Computed values

When Sr3Ga4 [Immm] is calculated with DFT-r2SCAN, the ratio of absorption cross-section to particle volume for a small sphere suspended in water at wavelengths of 400 to 700 nm is 19 μm²/μm³ and the ratio of absorption cross-section to particle volume for a small sphere suspended in water at wavelengths of 700 to 1350 nm is 6.2 μm²/μm³.

When LaYZn2In2 [P-3m1] is calculated with DFT-r2SCAN, the ratio of absorption cross-section to particle volume for a small sphere suspended in water at wavelengths of 400 to 700 nm is 17 μm²/μm³ and the ratio of absorption cross-section to particle volume for a small sphere suspended in water at wavelengths of 700 to 1350 nm is 6.1 μm²/μm³.

We ran DFT-r2SCAN on Ho3Rh3Ga8 [Immm] and found that its ratio of absorption cross-section to particle volume for a small sphere suspended in water at wavelengths of 400 to 700 nm is 13 μm²/μm³ and its ratio of absorption cross-section to particle volume for a small sphere suspended in water at wavelengths of 700 to 1350 nm is 5.6 μm²/μm³.

We ran DFT-r2SCAN on Ca2AlSn [P21/m] and found that its ratio of absorption cross-section to particle volume for a small sphere suspended in water at wavelengths of 400 to 700 nm is 16 μm²/μm³ and its ratio of absorption cross-section to particle volume for a small sphere suspended in water at wavelengths of 700 to 1350 nm is 5.3 μm²/μm³.

We ran r2SCAN+rVV10 on Hg2Tl6Te3 [P-1] and found that its ratio of absorption cross-section to particle volume for a small sphere suspended in water at wavelengths of 400 to 700 nm is 10 μm²/μm³ and its ratio of absorption cross-section to particle volume for a small sphere suspended in water at wavelengths of 700 to 1350 nm is 2.4 μm²/μm³.

When Y2Ir3Ge [P63/mmc] is calculated with DFT-r2SCAN, the ratio of absorption cross-section to particle volume for a small sphere suspended in water at wavelengths of 400 to 700 nm is 12 μm²/μm³ and the ratio of absorption cross-section to particle volume for a small sphere suspended in water at wavelengths of 700 to 1350 nm is 5.2 μm²/μm³.

When PtAl4Ge [P4/mmm] is calculated with DFT-r2SCAN, the ratio of absorption cross-section to particle volume for a small sphere suspended in water at wavelengths of 400 to 700 nm is 6.9 μm²/μm³ and the ratio of absorption cross-section to particle volume for a small sphere suspended in water at wavelengths of 700 to 1350 nm is 7.6 μm²/μm³.

We ran DFT-r2SCAN on BaSr5Zn6 [Cmmm] and found that its ratio of absorption cross-section to particle volume for a small sphere suspended in water at wavelengths of 400 to 700 nm is 38 μm²/μm³ and its ratio of absorption cross-section to particle volume for a small sphere suspended in water at wavelengths of 700 to 1350 nm is 7.2 μm²/μm³.

When Ta2Zn3Al3 [Pmmm] is calculated with DFT-r2SCAN, the ratio of absorption cross-section to particle volume for a small sphere suspended in water at wavelengths of 400 to 700 nm is 13 μm²/μm³ and the ratio of absorption cross-section to particle volume for a small sphere suspended in water at wavelengths of 700 to 1350 nm is 7.5 μm²/μm³.

We ran DFT-r2SCAN on TmRuSi [Pnma] and found that its ratio of absorption cross-section to particle volume for a small sphere suspended in water at wavelengths of 400 to 700 nm is 14 μm²/μm³ and its ratio of absorption cross-section to particle volume for a small sphere suspended in water at wavelengths of 700 to 1350 nm is 5.9 μm²/μm³.

We ran DFT-r2SCAN on Mo5Pt3 [Cmmm] and found that its ratio of absorption cross-section to particle volume for a small sphere suspended in water at wavelengths of 400 to 700 nm is 9.2 μm²/μm³ and its ratio of absorption cross-section to particle volume for a small sphere suspended in water at wavelengths of 700 to 1350 nm is 2.9 μm²/μm³.

We ran DFT-r2SCAN on Pt12Ga3Si [P4/mmm] and found that its ratio of absorption cross-section to particle volume for a small sphere suspended in water at wavelengths of 400 to 700 nm is 8.3 μm²/μm³ and its ratio of absorption cross-section to particle volume for a small sphere suspended in water at wavelengths of 700 to 1350 nm is 2.3 μm²/μm³.

We ran DFT-r2SCAN on Ca2Zn4SnGe3 [P-4m2] and found that its ratio of absorption cross-section to particle volume for a small sphere suspended in water at wavelengths of 400 to 700 nm is 9.7 μm²/μm³ and its ratio of absorption cross-section to particle volume for a small sphere suspended in water at wavelengths of 700 to 1350 nm is 6.2 μm²/μm³.

We ran DFT-r2SCAN on Ti2Ta3W2 [C2/m] and found that its ratio of absorption cross-section to particle volume for a small sphere suspended in water at wavelengths of 400 to 700 nm is 14 μm²/μm³ and its ratio of absorption cross-section to particle volume for a small sphere suspended in water at wavelengths of 700 to 1350 nm is 4.7 μm²/μm³.

When Ni3Ti-type HfPt3 is calculated with DFT-r2SCAN, the ratio of absorption cross-section to particle volume for a small sphere suspended in water at wavelengths of 400 to 700 nm is 7.4 μm²/μm³ and the ratio of absorption cross-section to particle volume for a small sphere suspended in water at wavelengths of 700 to 1350 nm is 2.3 μm²/μm³.

We ran DFT-r2SCAN on HfCoRuIn [F-43m] and found that its ratio of absorption cross-section to particle volume for a small sphere suspended in water at wavelengths of 400 to 700 nm is 12 μm²/μm³ and its ratio of absorption cross-section to particle volume for a small sphere suspended in water at wavelengths of 700 to 1350 nm is 4.5 μm²/μm³.

We ran DFT-r2SCAN on La3Ni2Al3 [Cmcm] and found that its ratio of absorption cross-section to particle volume for a small sphere suspended in water at wavelengths of 400 to 700 nm is 18 μm²/μm³ and its ratio of absorption cross-section to particle volume for a small sphere suspended in water at wavelengths of 700 to 1350 nm is 5.1 μm²/μm³.

We ran DFT-r2SCAN on Mg3Ga12Sn [P4/mmm] and found that its ratio of absorption cross-section to particle volume for a small sphere suspended in water at wavelengths of 400 to 700 nm is 3.1 μm²/μm³ and its ratio of absorption cross-section to particle volume for a small sphere suspended in water at wavelengths of 700 to 1350 nm is 0.82 μm²/μm³.

When Dy3Pt2Ga9 [Immm] is calculated with DFT-r2SCAN, the ratio of absorption cross-section to particle volume for a small sphere suspended in water at wavelengths of 400 to 700 nm is 12 μm²/μm³ and the ratio of absorption cross-section to particle volume for a small sphere suspended in water at wavelengths of 700 to 1350 nm is 4.3 μm²/μm³.

When Cs2RbZnF6 [Fm-3m] is calculated with DFT-r2SCAN, the ratio of absorption cross-section to particle volume for a small sphere suspended in water at wavelengths of 400 to 700 nm is 9.2 μm²/μm³ and the ratio of absorption cross-section to particle volume for a small sphere suspended in water at wavelengths of 700 to 1350 nm is 3.5 μm²/μm³.

We ran DFT-r2SCAN on Y2Pt4AgGa3 [P-4m2] and found that its ratio of absorption cross-section to particle volume for a small sphere suspended in water at wavelengths of 400 to 700 nm is 23 μm²/μm³ and its ratio of absorption cross-section to particle volume for a small sphere suspended in water at wavelengths of 700 to 1350 nm is 5.2 μm²/μm³.

We ran r2SCAN+rVV10 on Cu2MgAlTe4 [I-42m] and found that its ratio of absorption cross-section to particle volume for a small sphere suspended in water at wavelengths of 400 to 700 nm is 1.9 μm²/μm³ and its ratio of absorption cross-section to particle volume for a small sphere suspended in water at wavelengths of 700 to 1350 nm is 15 μm²/μm³.

When Mg2IrAu [P4/mmm] is calculated with DFT-r2SCAN, the ratio of absorption cross-section to particle volume for a small sphere suspended in water at wavelengths of 400 to 700 nm is 17 μm²/μm³ and the ratio of absorption cross-section to particle volume for a small sphere suspended in water at wavelengths of 700 to 1350 nm is 3.7 μm²/μm³.

We ran DFT-r2SCAN on ZrNiZn5 [P4/mmm] and found that its ratio of absorption cross-section to particle volume for a small sphere suspended in water at wavelengths of 400 to 700 nm is 18 μm²/μm³ and its ratio of absorption cross-section to particle volume for a small sphere suspended in water at wavelengths of 700 to 1350 nm is 7.4 μm²/μm³.